- Co2Cs4Fe2O9 (P-3): r2SCAN meta-GGA enthalpy of formation -1.56 eV atom⁻¹
- Y2Fe (I4/mcm): DFT (PBE) enthalpy of formation 0.09 eV atom⁻¹
- AgTaF6 (P42/mcm): HSE06 hybrid DFT enthalpy of formation -2.89 eV atom⁻¹
- NiSi2Ta (Cmcm): DFT (PBE) enthalpy of formation -0.31 eV atom⁻¹
- Au2Pb5Tb (P4/nmm): r2SCAN meta-GGA enthalpy of formation -0.34 eV atom⁻¹
- B8Re2V5 (Immm): DFT (PBE) enthalpy of formation -0.67 eV atom⁻¹
- U4Os7Si6 (Im-3m): r2SCAN meta-GGA enthalpy of formation -0.61 eV atom⁻¹
- F6PbTi (R-3), nonmagnetic calculation: r2SCAN meta-GGA enthalpy of formation -3.29 eV atom⁻¹
- BiCs2Sb2Tl (Cmcm): r2SCAN+rVV10 enthalpy of formation -0.42 eV atom⁻¹
- CsNi2Se2 (I4/mmm): r2SCAN+rVV10 enthalpy of formation -0.65 eV atom⁻¹
- AsCuMg (P4/nmm): r2SCAN meta-GGA enthalpy of formation -0.31 eV atom⁻¹
- AsIr (Pnma): r2SCAN+rVV10 enthalpy of formation -0.19 eV atom⁻¹
- GeIr2Mg2 (C2/c): r2SCAN meta-GGA enthalpy of formation -0.47 eV atom⁻¹
- CrO5V (P4/n): r2SCAN+U enthalpy of formation -1.97 eV atom⁻¹
- AlCaGeH (R-3m): r2SCAN+rVV10 enthalpy of formation -0.52 eV atom⁻¹
- TiMnBe (Cmcm): r2SCAN+rVV10 enthalpy of formation -0.14 eV atom⁻¹
- CeIn4Pt (Cmcm): r2SCAN meta-GGA enthalpy of formation -0.66 eV atom⁻¹
- AlCsF3 (Fm-3m): r2SCAN meta-GGA enthalpy of formation -3.02 eV atom⁻¹
- Ag2Br6Re (R-3): r2SCAN+rVV10 enthalpy of formation -0.43 eV atom⁻¹
- CaLaH5 (P4/mmm): r2SCAN meta-GGA enthalpy of formation -0.68 eV atom⁻¹
- K2LiO6Os (Imm2): r2SCAN meta-GGA enthalpy of formation -1.43 eV atom⁻¹
- Nb3Ga2 (P4/mbm), no spin: DFT (PBE) enthalpy of formation -0.36 eV atom⁻¹
- AlCdGaS4 (P222): HSEsol enthalpy of formation -0.95 eV atom⁻¹
- Cr2S3 (P6322): r2SCAN meta-GGA enthalpy of formation -0.96 eV atom⁻¹ [measured: Cr2S3 (phase not stated): formation enthalpy = -432.3 kJ/mol (298.15 K)]